Calculated properties

At the r²SCAN level, PbGe in P63mc (+1.5% biaxial strain in the (11-20) plane) shows a cell length a of 4.509 Å, a unit cell dimension c of 7.465 Å, a calculated density of 7.159 g/cm³, a mean nearest-neighbour distance of 2.752 Å, a shortest Pb nearest-neighbour distance of 2.752 Å and a largest Pb–ligand distance in the first coordination shell of 2.785 Å.

At the GGA-PBEsol level, Zn2SSe in P3m1 shows a cell length a of 3.882 Å, a unit cell dimension c of 12.76 Å, a calculated density of 4.824 g/cm³, a mean nearest-neighbour distance of 2.361 Å and a minimum distance from Zn to any other atom of 2.320 Å.